Computed values

WCr3O8 (Cmmm), +1.6% biaxial strain in the (001) plane, other dimensions held by DFT-PBEsol → mean distance to the nearest neighbour 1.925 Å, shortest distance from Cr to its first shell of neighbours 1.908 Å, longest distance from Cr to its first shell of neighbours 1.989 Å
ordered Ta0.5Nb0.5BiO5 (Pm), using the TaNbV2O10 cell parameters by DFT-r2SCAN → mean distance to the nearest neighbour 1.881 Å, mean distance from the Bi site to its 5 nearest neighbours 2.023 Å